First-principles data

Task: estimate the r2SCAN meta-GGA result for rhombohedral B9C2N9 [R3m] (temperature: 300).
Answer: r2SCAN-BTE orientationally averaged lattice thermal conductivity at room temperature in the isotopically pure limit 1310.29 W m⁻¹ K⁻¹, proportion of heat-carrying phonon scattering due to four-phonon interactions in an r2SCAN BTE calculation at room temperature 0.7 %, Λ_50 at room temperature (phonon BTE, r2SCAN) 342.2 nm and increase in κ_L from natural abundance to isotopically pure at room temperature in r2SCAN 90.2 %